Calculations on Mn on Nb's site at the 1/2⟨111⟩ 71° mixed dislocation in Nb [Im-3m] (Burgers vector 1/2⟨111⟩, line along ⟨111⟩, glide plane (110), one defect per 8.5 Å of line) with RPBE on PBEsol geometries (remark: the same calculation in r2SCAN missed its lab check in other metals) yield a defect–dislocation binding energy, positive for attraction of 0.63 eV. With DFT-PBEsol, we obtain for the band of the O-H stretch of hydrogen-bonded OH bonded to two Al (2 modes per cell) at the reacting site before the step O-H* + Ru(EtCp)2 → O-Ru(EtCp)* + EtCpH on hydroxylated α-Al₂O₃(0001) slab bearing 15.3 bridging OH per square nanometer of surface (1.4 nm² cell) (remark: not checked against measurements; rough, from few k-points) an infrared band strength per cell, summed over the two in-plane axes of 1400 km/mol. With HSE06 on r2SCAN geometries, we obtain for an O atom (bonded to 2 In and 2 Zn; 3.72 Å from the defect) at an O vacancy with one H 2.0 Å away (charge -1; as H on metal; the missing O was bonded to 3 In and 1 Zn; the metals nearest to the vacant site are Zn at 1.5 Å, In at 2.0 Å, In at 2.3 Å, In at 2.8 Å and In at 3.0 Å) in amorphous In-Zn oxide (In:Zn = 1:1) (remark: such values missed their lab check; a learned potential made the glass; it may ionize in a larger cell; metals trap two of the electrons, and in HSE06 such forms are almost never as stable as charge +1; the sign means little, as η is near 1) a ¹⁷O NMR quadrupolar coupling parameter C_Q of -1.76 MHz. Calculations on Be_{Zr} in ordered Hf₀.₅Zr₀.₅O₂ [P1̄] (an ordered alloy) with G0W0 from r2SCAN + r2SCAN relaxation energies (remark: the host's gap may be too narrow; the carriers probably lie mostly on the host's atoms; not converged with the cell's size; not checked against measurements) yield a double donor level (+/2+) above E_v of 1.09 eV.